First-principles data

When YCu3P2(11-20) surface (space group P-3m1) (3.9 Å thick layer) is calculated with LDA, the EA is 4.43 eV.